{"formula": "bare Mo(110)", "case": "adsorbed product of the step BCl3 → BCl2* + Cl*, coverage 0.89 per nm²", "xc": "r2SCAN on r2SCAN+rVV10 geometries", "remark": "the product may have lower forms", "work function (WF) of the surface with the adsorbed species [eV]": 4.49}
{"formula": "(2×2)-O/Ru(0001) (0.25 ML, hcp hollow)", "case": "intact adsorbed NEt3, coverage = 0.99/nm2", "xc": "r2SCAN on r2SCAN+rVV10 geometries", "work function (WF) of the surface with the adsorbed species [eV]": 4.20}
{"formula": "bare, unpassivated (110) RuAl", "case": "intact adsorbed ZrCp(NMe2)3, coverage = 1.00/nm2", "xc": "r2SCAN on r2SCAN+rVV10 geometries", "work function (WF) of the surface with the adsorbed species [eV]": 3.29}
{"formula": "bare Ir(111)", "case": "intact adsorbed N2, coverage 0.98 per nm²", "xc": "r2SCAN on r2SCAN+rVV10 geometries", "work function (WF) of the surface with the adsorbed species [eV]": 5.49}